DFT results

Task: estimate the PBEsol result for BaHfNbO6Sr (P4/nmm) (remark: doubtful: it includes the strain energy of another functional's geometry).
Answer: ΔHf -3.17 eV/atom

Task: estimate the PET-MAD-S 1.6 (machine-learned potential) result for TiRe3S4Te4 (R3m).
Answer: ΔHf -0.63 eV/atom

Q: What does PBEsol give for CTaZr (P3m1) (remark: doubtful: it includes the strain energy of another functional's geometry)?
A: The ΔHf is -0.58 eV/atom.

Experiment gives SiO2 (P3121) a formation enthalpy of -910.94 kJ/mol (alpha, 298 K).
Task: estimate the LDA result for quartz (silica) (P3121) (remark: doubtful: it includes the strain energy of another functional's geometry).
Answer: ΔHf -3.17 eV/atom

Q: What does WC give for Cd5HgTe6 (Cm) (remark: doubtful: it includes the strain energy of another functional's geometry)?
A: The ΔHf is -0.33 eV/atom.

Task: estimate the vdW-DF result for Na2NbSbO6 (R-3) (R-3 order with 0% unlike pairs) (remark: doubtful: it includes the strain energy of another functional's geometry).
Answer: ΔHf -2.13 eV/atom

Task: estimate the PET-OMat-S (machine-learned potential) result for CoFe7Ni5Pd (P4mm).
Answer: ΔHf -0.03 eV/atom

Q: What does PBE give for Sm2Mn3Si5 (Ibam)?
A: The ΔHf is -0.56 eV/atom.

Task: estimate the PBEsol result for GaInN2 (P3m1) (remark: doubtful: it includes the strain energy of another functional's geometry).
Answer: ΔHf -0.36 eV/atom

Task: estimate the PBEsol result for CrCuFeIn (P4mm) (remark: not the ground state).
Answer: ΔHf 0.41 eV/atom

Task: estimate the PBEsol result for Li3BiTe3 (R3c).
Answer: ΔHf -0.65 eV/atom

Task: estimate the vdW-DF-cx result for GaGe2SbTe5 (P3m1) (remark: doubtful: it includes the strain energy of another functional's geometry).
Answer: ΔHf -0.14 eV/atom